DFT results

[r²SCAN+rVV10] KPrTe4 [No. 125]: bulk modulus = 29 GPa
[r²SCAN+rVV10] CaMg2SbAs [No. 156]: splitting of the top two valence bands = 0.00 eV